Computed values

With r2SCAN+rVV10, we obtain for Ni2Au2Se5 in Pca21 a magnetization M of 0.00 μ_B/atom.
With r2SCAN meta-GGA, we obtain for Mn7Ir in Fm-3m, #225 a magnetization M of 1.24 μ_B/atom.
Calculations on La2Tc2O7 in Fd-3m, #227 with r2SCAN meta-GGA yield a magnetization M of 0.00 μ_B/atom.
Calculations on CsAu3Sn in Pm-3m, #221 with r2SCAN+rVV10 yield a magnetization M of 0.00 μ_B/atom.
Calculations on Heusler Co2FeIn with r2SCAN meta-GGA yield a magnetization M of 1.38 μ_B/atom.
Calculations on Zn2In2Se5 in I-4, #82 with r2SCAN+rVV10 yield a magnetization M of 0.00 μ_B/atom.
With r2SCAN meta-GGA, we obtain for LuMnCo in Imma, #74 a magnetization M of 1.32 μ_B/atom.
With r2SCAN+U, we obtain for Ni3O4 in Cmmm a magnetization M of 0.00 μ_B/atom.
With r2SCAN+rVV10, we obtain for CrHfNSe2 in P321, #150 (remark: the magnetic order is undecided) a magnetization M of 0.60 μ_B/atom.
With DFT (PBEsol), we obtain for Ta2OsSi in P42/n a magnetization M of 0.00 μ_B/atom.
Calculations on ZnAl2SiO6 in Cmcm, #63 with r2SCAN meta-GGA yield a magnetization M of 0.00 μ_B/atom.
With r2SCAN meta-GGA, we obtain for SrCu6O8 in Fm-3m, #225 (remark: the magnetic order is undecided) a magnetization M of 0.05 μ_B/atom.
Calculations on ScMn3Si in P4/nmm, #129 with r2SCAN meta-GGA yield a magnetization M of 0.00 μ_B/atom.
Calculations on CaHf5Pd in C2/m, #12 with r2SCAN meta-GGA yield a magnetization M of 0.00 μ_B/atom.
Calculations on Ni2TeS2 in P-6m2, #187 with r2SCAN+rVV10 yield a magnetization M of 0.00 μ_B/atom.
Calculations on Ca6GaGeN2 in Fm-3m, #225 with DFT (PBEsol) yield a magnetization M of 0.00 μ_B/atom.